DFT results

CuVOTe (space group P4/nmm), (100) surface, 3.6 Å film
functional: GGA-PBEsol
work function Φ: 3.92 eV

ordered Sn0.5Ge0.5Te0.25Se1.75, nanosheet
functional: r2SCAN+D3(BJ)
remark: doubtful
E_vac − E_CBM: 5.71 eV

Pb5Sn2S4Se3 (space group C2), P substituting for S (site 1 of 4), 1 in 8
functional: GGA-PBE
calculated E_gap (HOMO-LUMO): 0.000 eV

tetragonal HfSiTe (space group P4/nmm, tetragonal), I(Te) defect, 1 in every 8 substituted
functional: PBE+D3(BJ)
ΔE_sub: 0.02 eV

rock-salt TaC (space group Fm-3m)
functional: GGA-PBE
D(E) averaged from about 0.2 eV below to about 0.2 eV above E_F: 0.316 states/eV per atom
Fermi velocity averaged over the Fermi surface: 9.647 10⁵ m/s

Ga (space group Cmce), (010) surface, 15.3 Å film
functional: GGA-PBEsol
D(E) averaged from about 0.2 eV below to about 0.2 eV above E_F: 0.540 states/eV per atom

(100) orthorhombic VMoCo2Si2 surface (space group Pmn2_1, orthorhombic), t_film = 5.3 Å
functional: GGA-PBEsol
work function Φ: 4.89 eV

monoclinic ordered In0.5GaAl0.5O3 (space group Cm, monoclinic)
functional: GGA-PBEsol
m_h* (harmonic average over directions): 2.842 mₑ
largest normal-mode wavenumber at the simulation cell's Brillouin-zone center: 728.1 cm⁻¹

Ga5AlN6 (space group Cm), neutral N vacancy (site 1 of 6), 36-atom cell, from the pure elements
functional: MACE-MPA-0 (machine-learned potential)
defect formation energy: 4.56 eV

monoclinic Sc3InGa2N6 (space group P2/m, monoclinic)
functional: PET-MAD-S 1.6 (machine-learned potential)
V/N: 10.9 Å^3/atom

trigonal ordered WS0.5Se1.5 (space group P3m1, trigonal), Mo(W) defect (next to 3 S and 3 Se), 1 in every 8 substituted
functional: PBE+D3(BJ)
ΔE_sub: -0.29 eV

ceria (CeO2) (space group Fm-3m, cubic), Zr(Ce) defect, 1 in every 8 substituted
functional: GGA-PBE
calculated maximum bandgap in the neighbourhood of the Fermi energy: 1.770 eV
calculated E_gap (HOMO-LUMO): 1.770 eV
experimental value: undoped CeO2 (Fm-3m): band gap = 3.2 eV (bulk)